First-principles data

r2SCAN run on Y2Rh3PdGa4 in P-4m2 finished: ρλ along the worst axis = 25.1 ×10⁻¹⁶ Ω m²
r2SCAN run on NiCuSn2 in P-3m1 finished: ρλ along the worst axis = 12.3 ×10⁻¹⁶ Ω m²
r2SCAN run on Ti2Se in C2/m finished: ρλ along the worst axis = 87.2 ×10⁻¹⁶ Ω m²
r2SCAN run on Zn3PtLa4 in P4/mmm finished: ρλ along the worst axis = 26.2 ×10⁻¹⁶ Ω m²
r2SCAN run on NbZrHf2N in P4/mmm finished: ρλ along the worst axis = 12.6 ×10⁻¹⁶ Ω m²
r2SCAN+rVV10 run on ZrScSb2 in I4_1/amd finished: ρλ along the worst axis = 28.5 ×10⁻¹⁶ Ω m²
r2SCAN run on Ga3PtRh2Sc3 in P-62m finished: ρλ along the worst axis = 17.3 ×10⁻¹⁶ Ω m²
r2SCAN run on In2PtY6 in P-62m finished: ρλ along the worst axis = 69.4 ×10⁻¹⁶ Ω m², charge-current spin polarization P_j = 10 %